crystal & space group & case & expt. & theory & remark & computed Eg [eV] \\
\hline
Mn3GaN & Pm-3m, #221 & +0.8% biaxial strain in the (001) plane & - & r2SCAN & - & 0.00 \\
Sr2Hf2O5Te & I422, #97 & at 4 GPa & - & r2SCAN & - & 2.16 \\
Na2TaNbO6 & Fm-3m, #225 & - & - & HSE06@PBE & - & 3.79 \\
TaGeSi & Fdd2 & - & TaGeSi (phase not stated): band gap = 0 eV (metallic, no gap) & optB88-vdW & - & 0.00 \\
Ge2Bi2Se5 & P-3m1, #164 & - & - & HSE06@PBE & - & 0.77 \\
Sb2Se3 & Pnma, #62 & -0.75% biaxial strain in the (100) plane & unstrained Sb2Se3 (orthorhombic, Pnma): band gap = 1.2 eV (0 K, approximate) & HSE06@PBE & doubtful & 1.16 \\
In9Ga3Se6TeS5 & P31m, #157 & -3% biaxial strain in the (0001) plane & - & PBE+D3(BJ) & - & 1.14 \\
Sn2SiGe3 & P3m1 & +1.5% biaxial strain in the (0001) plane & - & r2SCAN & - & 0.00 \\